Computed values

A random alloy of La2Sn0.2Zr1.8O7 (space group Fd-3m) was studied in DFT-r2SCAN, where its mixing energy equals 0.5 meV atom⁻¹, its solid-solution interaction parameter W equals 0.029 eV per shared site, its density equals 6.08 g/cm3 and its relative excess volume V^E/V_Vegard equals 0.0 %.